First-principles data

r²SCAN+rVV10 run on 1T-SnS2 monolayer, free-standing, with one top-side S point vacancy and one Ca atom, transition state for permeation through the layer finished: h above the central plane of the sheet = -3.29 angstrom, QTAIM charge of Ca = 1.54 e, Hirshfeld moment on Ca = 0.00 μ_B, total spin magnetic moment = 0.0 μ_B, shortest Ca–S distance d_min = 2.61 angstrom, structural deformation energy of the sheet = 3.60 eV
DFT-r2SCAN run on molybdenum disilicide (MoSi2) (No. 139), freestanding [100]-oriented nanowire, 2.04 nm in diameter,, 78 atoms per unit cell, composition Mo26Si52 (remark: magnetic here, unlike the bulk, perhaps spuriously; functionals differ widely on its moments; its moments gain little, and may vanish with more k-points) finished: maximum atomic magnetic moment = 0.80 μ_B, minimum local magnetic moment (negative if antiparallel to the largest) = -0.22 μ_B, net magnetic moment per 78-atom cell (sum of atomic moments) = 2.03 μ_B
RPBE run on diffusion of the interstitial B in bulk tetragonal WSi2 (remark: the same calculation in r2SCAN missed its lab check) finished: migration barrier Em = 1.38 eV
PBEsol ΔSCF on r²SCAN+rVV10 geometries run on amorphous SiO2 with 2.1 OSiMe3 and 2.1 OH per nm², C atom (in C11H20O2; bonded to O and 2 C, and to C of the surface) of reacted 2,2,6,6-tetramethyl-3,5-heptanedione (enol) (turned into C12H23O2 (with CH3 from the slab, on Si)), coverage 0.69 per nm² (remark: its lab check passed, but had no case like this; one small patch, and a learned potential made the glass; the surface is metastable, as it has a lower form; other products may be lower) finished: C 1s BE (vs. E_vac of the adsorbate-free surface, one-point calibration to experiment) = 291.13 eV
G0W0@r²SCAN + r²SCAN+rVV10 relaxation energies run on cadmium telluride (CdTe), boron at an interstitial site (remark: a lower state may be missing; spin-orbit coupling matters here, and is left out; not converged with the cell's size; not checked against measurements) finished: (1+/3+) transition level above the valence band = 0.50 eV
PBEsol with a finer k-mesh on r²SCAN+rVV10 geometries run on a shorted capacitor of polar (Pca21) Hf0.5Zr0.5O2 (111) between Ru(0001) electrodes, 6 cation planes thick, ordered alloy, hcp Ru strained to fit the film, abrupt single-domain model, polarization counted from cubic fluorite, with Sc in place of all the outermost cations and 1/2 O removed for each outermost cation at its top interface, polarized toward the top interface (remark: the same calculation in HSE06 missed its lab check) finished: electron barrier Φe at the interface with negative bound polarization charge = 1.55 eV, Φn (P pointing toward the interface) = 1.86 eV, p-type SBH (polarization away from the interface) = 2.44 eV, p-type Schottky barrier with polarisation pointing towards the interface = 2.13 eV
DFT-r2SCAN run on O interstitial near the m-HfO2(001)/a-SiO2 interface, 2.3 Å into the monoclinic HfO2 from interface 2, bonded to 3 Hf at charge 0, bonded to 3 Hf at charge -2, Fermi level at the VBM of monoclinic HfO2, against O2 molecules (remark: one site in one model; the defect moves or rebonds away from this site; its depth differs with its charge; not checked against measurements) finished: formation energy of the defect with charge q = -2 = 3.47 eV
DFT-HSE06 run on cubic boron arsenide, titanium hopping between interstitial positions, path: the lowest for long-range travel, charge 0 (remark: not checked against measurements) finished: minimum eigenvalue of ΔPij = Pij(saddle) − ⟨Pij(ground state)⟩, averaged over orientations, P being the elastic dipole tensor (positive for expansion) = -6.4 eV, middle eigenvalue of ΔP = P_saddle − ⟨P_ground state⟩, with ⟨ ⟩ the average over orientations (positive for lattice expansion) = 0.6 eV, ΔP_max, largest principal elastic dipole of the transition state after subtracting the orientation-averaged ground-state dipole (positive for dilatation of the crystal) = 25.4 eV
ωB97M-V/SMD//B3LYP-D4 run on the aqueous oxidation of the Ge-Ge bond of Ge(GeH3)2(OH)-GeH3 (a cluster model of germanium) by H2O2 with NH3, 3 further explicit waters, etchant at 1 mol/L, its parts already together, multistep oxidation (remark: this method missed its lab check; ωB97M-V's barriers for Ge and SiGe are far above those from measured etch rates) finished: gas-phase electronic term ΔE‡_gas of the Gibbs energy of activation at 25 °C = 58.3 kJ mol⁻¹, continuum solvation contribution to ΔG‡ at 25 °C = -12.9 kJ mol⁻¹, zero-point component ΔE_ZPE of the Gibbs activation energy at 25 °C = 4.6 kJ mol⁻¹, thermal enthalpy contribution to the Gibbs free energy of activation at 25 °C = -0.1 kJ mol⁻¹, contribution of the entropy of activation to ΔG‡ at 25 °C (−TΔS‡) = 58.4 kJ mol⁻¹
ωB97M-V/SMD//B3LYP-D4 run on Zn–S bond cleavage in Zn(OH)(H2O)2-SH (a cluster model of ZnS) by H3PO4 in aqueous solution, with 3 extra explicit water molecules and 1 M etchant, route where the new group first attaches to the metal (remark: this method missed its lab check; includes the metal's uptake of water; the metal may hold too few waters) finished: electronic energy of the reactant complex relative to the isolated reactants = -123.2 kJ mol⁻¹, ΔE‡_el (separated reactants → TS1, Zn-O bond formation) = -113.3 kJ mol⁻¹, electronic energy of the intermediate (bond intact, new non-water ligand on the metal) relative to separated reactants = -136.0 kJ mol⁻¹, ΔE_elec of the Zn–S bond-breaking transition state TS2 vs. separated reactants = -76.5 kJ mol⁻¹, relative electronic energy of the product complex (separated reactants set to zero) = -85.0 kJ mol⁻¹
DFT-HSE06 run on interstitial O atom in the vicinity of the a-HfO2/a-InGaZnO4 interface, 5.5 Å deep in the a-HfO2 layer measured from interface 2, with bonds to 2 Hf and 1 O when charged +2, and to 3 Hf when charged -2 (remark: one site in one model; a metastable level; not converged with the cell's size; its depth differs with its charge; this method missed its lab check; includes rebonding) finished: unrelaxed trap level (-1 → -2, initial-state geometry) above the valence band top of amorphous InGaZnO4 = 3.52 eV, Franck-Condon relaxation energy in charge state -2 after the vertical transition from -1 = 1.64 eV, unrelaxed trap level (-2 → -1, initial-state geometry) above the valence band top of amorphous InGaZnO4 = 0.49 eV, Franck-Condon relaxation energy in charge state -1 after the vertical transition from -2 = 1.39 eV, 1D configuration coordinate offset ΔQ, charge states -1/-2 = 19.8 amu^½ Å
r²SCAN ΔSCF on r²SCAN+rVV10 geometries run on hydroxyl-covered β-Ga2O3(010) slab with 5.8 terminal and 5.8 bridging OH per nm² of surface, Ga atom (in C2H6GaO; bonded to O and C, and to 2 O of the surface) of the adsorbed product of the step O-GaMe2* + N2O → O-GaMe(OMe)* + N2 (earlier: GaMe3 binds at O-H and loses Me as CH4), surface coverage 0.73 nm⁻² (remark: its lab check passed, but had no case like this; the product may have lower forms) finished: ΔEB(Ga 2p3/2) relative to the substrate line = 0.56 eV, initial-state Ga 2p3/2 chemical shift referenced to the substrate signal = 0.56 eV, Ga 2p3/2 XPS shift due to final-state effects, measured from the substrate's own peak = 0.00 eV
LAK on r²SCAN geometries run on amorphous ternary oxide containing indium and gallium in a mole ratio of 1 to 1, O atom (bonded to 2 In and 1 Ga; 2.80 Å from the defect) at interstitial H (charge -1; as H on metal; nearest metals Ga at 1.7 Å, In at 1.8 Å, Ga at 2.7 Å, In at 3.1 Å and Ga at 3.3 Å) (remark: such values missed their lab check; a learned potential made the glass; usually not the lowest form at this charge; includes a lasting rearrangement of the glass) finished: ¹⁷O NMR quadrupolar coupling parameter C_Q = 4.91 MHz
PBE0-D3(BJ)//ωB97X-D3(BJ) run on exchange reaction WH3Cl2(g) + SiH4(g) → WH4Cl(g) + SiH3Cl(g) (remark: not checked against measurements; the saddle lies below the separated products; strong spin-orbit coupling is left out) finished: doublet TS enthalpy relative to isolated reactants (T = 298 K) = 63.7 kJ mol⁻¹
DFT-r2SCAN run on amorphous ternary oxide containing gallium and zinc in a mole ratio of 1 to 2, Zn atom (bonded to 4 O; 3.46 Å from the defect) at an O vacancy (charge 0; the missing O was bonded to 1 Ga and 2 Zn; nearest metals Zn at 1.3 Å, Ga at 1.6 Å, Zn at 2.2 Å, Zn at 3.4 Å and Ga at 3.4 Å) (remark: not checked against measurements; a learned potential made the glass; with the core hole its sign may differ) finished: initial-state ΔBE(Zn 1s) vs. the Zn mean in the defect-free film = -0.54 eV, defect-induced initial-state shift in the Zn 1s binding energy of the same atom = 0.10 eV
r²SCAN ΔSCF on r²SCAN+rVV10 geometries run on clean Mo(110), C atom (bonded to H, 2 C and Hf, and to Mo of the surface) of intact adsorbed Hf(MeCp)2Me(OMe), surface coverage 0.65 nm⁻² (remark: its lab check passed, but had no case like this; partly dissociated, with a bond stretched by over 18%; at best metastable, as a reacted form is lower) finished: C 1s BE (vs. EF, one-point calibration to experiment) = 284.74 eV
rev-vdW-DF2 on r²SCAN+rVV10 geometries run on Hf2Si2O5N2 glass, reaction Hf-O + NH3 → Hf-NH2 + H-O of one molecule with one Hf-O bond, one bond selected for low ETS, r = 2.02 Å, CN(attacked Hf) = 6 O, CN(leaving O) = 2 Hf, θ(Hf–O–Hf) = 104° (remark: barely checked against measurements; a learned potential made the glass; other bonds change too; probably about 0.2 eV too low, to judge by coupled cluster on molecules; the search is unsure in glasses with a metal; includes a lasting rearrangement of the glass) finished: transition state energy ETS (referenced to the free gas and pristine glass) = 0.13 eV
r²SCAN+rVV10//rev-vdW-DF2 run on SiHN(CH3)2* → SiN(CH3)2* + H* on Co/Si-terminated CoSi2(110) (remark: the same calculation in rev-vdW-DF2 missed its lab check) finished: activation energy from the adsorbed reactant = 0.03 eV
harmonic transition-state theory on rev-vdW-DF2 run on dissociation of adsorbed Rh(acac)3 into adsorbed Rh(CH3C(O)CHC(CH2)O)(acac)2 and adsorbed H on Rh(100), acac: acetylacetonate (remark: this method missed its lab check on barriers) finished: log10(k1/s⁻¹), forward step, T = 200 °C = 10.1, log10(k1/s⁻¹), forward step, T = 300 °C = 10.5, log10(k1/s⁻¹), forward step, T = 400 °C = 10.9, log10 of the reverse rate constant in s⁻¹ at 300 °C, per site at unit coverages = -6.6, log10 of the reactive sticking probability at 300 °C = 0.0
r²SCAN+rVV10 run on surface-fluorinated rutile-type SnO2(110) with an areal F density of 9.3 nm⁻², top Sn atom (originally bonded to 5 O and 1 F) carrying 3 CF3COO (the surface has 3 F fewer), periodic surface cell, 1.29 nm² in area (remark: a state may be metastable; sensitive to the slab's thickness) finished: Sn Bader charge = 2.59 e, Σq_Bader over the ligands = -1.97 e, outward displacement of the Sn atom = 0.86 angstrom, shortest tin–surface bond length = 2.18 angstrom, number of remaining Sn–surface bonds = 4
r²SCAN on HSE06 geometries run on baddeleyite-type hafnium oxide, pair made of silicon at the hafnium position and titanium at the hafnium position, charge +1, spin 1/2, about C1 symmetry, nucleus: O with 1 Si at 1.77 Å and 2 Hf at 2.35 to 2.50 Å, with the most spin (remark: a lower, rearranged state exists; in a test radical the isotropic part was over 25% off the all-electron value) finished: ¹⁷O isotropic hyperfine coupling constant = -81.6 MHz, anisotropic ¹⁷O hyperfine coupling constant b (A∥ = a + 2b) = -74.6 MHz
HSE06 on r²SCAN+rVV10 geometries run on wurtzite GaN with Mg on 25% of the cation sites and Sn on 25% of the cation sites, stress-free, one quasi-random Ga24Mg12Sn12N48 cell, lowest unconstrained path found for polarization reversal in 48 formula units finished: calculated E_gap (at the transition state) = 1.54 eV
DFT-r2SCAN run on interstitial oxygen close to the interface of amorphous Al2O3 with the (001) face of In2O3 in the bixbyite structure, 2.7 Å into the amorphous Al2O3 from interface 2, bonded to 1 Al + 1 In + 1 O at charge +2, bonded to 3 Al at charge -2, Fermi level at the VBM of bixbyite In2O3, against O2 molecules (remark: one site in one model; the defect moves or rebonds away from this site; not converged with the cell's size; its depth differs with its charge; not checked against measurements) finished: formation energy of the defect with charge q = -2 = 4.59 eV
TASK on r²SCAN geometries run on AlSb (space group F-43m) doped with 5.4×10²⁰ cm⁻³ Cd occupying 3.12% of the Al sublattice, periodically arranged neutral impurities, cell dimensions from r2SCAN+rVV10 for the undoped crystal, no spin-orbit interaction (remark: not checked against measurements) finished: ΔE on doping of the lowest split VBM level = -0.572 eV, Bloch spectral weight of the lowest level of the split VBM = 8 %, shift caused by doping in the second lowest of the levels split from the top of the valence band = 0.120 eV, Bloch spectral weight of the second level of the split VBM in order of increasing energy = 90 %
DFT-r2SCAN run on amorphous Ga-Zn oxide (Ga:Zn = 5:1), Ga atom (bonded to 4 O; 3.17 Å from the defect) at an O vacancy holding two H (charge +2; as one H on metal and a hydroxyl; the missing O was bonded to 3 Ga; nearest metals Ga at 1.9 Å, Ga at 2.0 Å, Ga at 2.1 Å, Zn at 3.0 Å and Ga at 3.1 Å) (remark: not checked against measurements; a learned potential made the glass; without the cell's charged background, about 0.2 eV higher per unit of positive charge; with the core hole its sign may differ) finished: initial-state ΔBE(Ga 1s) vs. the Ga mean in the defect-free film = -0.06 eV, defect-induced initial-state shift in the Ga 1s binding energy of the same atom = 0.13 eV
DFT-HSE06 run on α-alumina (No. 167), calcium at the aluminum position, charge 0, spin 1/2, about C1 symmetry, nucleus: O with 4 Al at 1.87 to 2.15 Å and 1 O at 2.12 Å, 2.12 Å from the atom with the most spin finished: ¹⁷O principal hyperfine coupling constant (smallest in magnitude) = 14.6 MHz, intermediate-magnitude principal value of the ¹⁷O hyperfine tensor = 14.9 MHz, ¹⁷O HFC principal value Aii (greatest in magnitude) = -212 MHz, A_iso^core(¹⁷O) = 63.4 MHz
r²SCAN+rVV10 run on bare AlN(10-10), Cl atom (in Cl3Si; bonded to Si; Cl-Si 2.07 Å; one of 2 alike) of the adsorbed product of the step Si2Cl6 → SiCl3* + SiCl3* (SiCl3 = trichlorosilyl), coverage 1.08 per nm² (remark: the product may have lower forms) finished: height h above the top non-H atom of the adsorbate-free slab = 4.4 angstrom
DFT-HSE06 run on diamond cubic Si (Fd-3m), Pt on Si's site next to Se on Si's site, net spin 0 μB at charge +2 and 1 μB at charge +1 (remark: from an extrapolated curve; such barriers missed their lab check, and real ones can be far lower) finished: Eb,n (classical, CC diagram, q = +2 before capture) = 1.05 eV
DFT-r2SCAN run on amorphous multicomponent oxide with In, Ga and Zn cations in a mole ratio of 3:2:1, O atom (bonded to 1 In and 2 Ga; 2.75 Å from the defect) at an O vacancy holding one H (charge -1; as H on metal; the missing O was bonded to 2 In and 2 Ga; nearest metals Ga at 1.7 Å, Ga at 1.9 Å, In at 2.9 Å, In at 3.4 Å and In at 3.4 Å) (remark: such values missed their lab check; a learned potential made the glass; it may ionize in a larger cell; metals trap two of the electrons, and in HSE06 such forms are almost never as stable as charge +1; includes a lasting rearrangement of the glass) finished: ¹⁷O NMR quadrupolar coupling parameter C_Q = 4.43 MHz, electric-field-gradient (EFG) asymmetry η = 0.64
DFT-HSE06 run on germanium (Ge), carbon at an interstitial site, at the measured lattice, charge +1, spin 1/2, about C2v symmetry, nucleus: Ge with 1 C at 1.95 Å and 3 Ge at 2.43 to 2.55 Å, 1.95 Å from the atom with the most spin, mean of 2 alike finished: N↑ − N↓ in the atom's Voronoi cell = -0.005 electrons, integrated s spin density inside the atomic PAW sphere = -0.004 electrons, PAW-sphere p spin population of the atom = -0.018 electrons, integrated d spin density inside the atomic PAW sphere = 0.011 electrons
HSE06 on r²SCAN geometries run on amorphous InGaZnO4 of low density (5.24 g/cm³), O atom (bonded to 1 In, 1 Ga and 1 Zn; 3.12 Å from the defect) at an O vacancy with one H 3.7 Å away (charge -1; as H on metal; the missing O was bonded to 1 In and 2 Zn; the metals nearest to the vacant site are In at 1.7 Å, Zn at 1.8 Å, Zn at 1.9 Å, Zn at 2.5 Å and Zn at 3.2 Å) (remark: such values missed their lab check; a learned potential made the glass; metals trap two of the electrons, and in HSE06 such forms are almost never as stable as charge +1) finished: ¹⁷O NMR quadrupolar coupling parameter C_Q = 4.93 MHz
r²SCAN+rVV10 run on Si0.5Ge0.5(100)-(2×1), with one Cl on each dimer atom, etch step (*Si)GeCl3 + *Si-Cl → *Si-*Si + GeCl4(g), where the two that stay were already bonded before the step (GeCl4 leaving, with a neighbour's Cl; once the site has reacted with 2 HCl), at the Ge that starts bonded to Cl at 2.15, Cl at 2.15, Cl at 2.15 and Si at 2.43 Å, whose 2.43 Å bond breaks, 1.22 nm² cell (remark: this method missed its lab check on barriers; includes the strain of a crowded layer; one random arrangement of the alloy) finished: activation energy Ea = 1.87 eV, largest forward energy span between any two states of the reaction profile, including desorption = 1.95 eV